Within ωB97X-D3(BJ), an intermediate complex in the gas-phase protolytic reaction between W(NH<sub>2</sub>)<sub>2</sub>Cl<sub>4</sub> and NH<sub>3</sub> forming W(NH<sub>2</sub>)<sub>3</sub>Cl<sub>3</sub> and HCl (singlet state, with the old H-N and the new W-N as its only reacting bonds) is found to have a W-Cl distance (bond that the reaction breaks) of 3.90 Å, a W-Cl Mayer bond order (bond that the reaction breaks) of 0.07, a H-N distance (bond that the reaction breaks) of 1.04 Å, a H-N Mayer bond order (bond that the reaction breaks) of 0.87, a W-N distance (bond that the reaction forms) of 2.23 Å and a W-N Mayer bond order (bond that the reaction forms) of 0.60.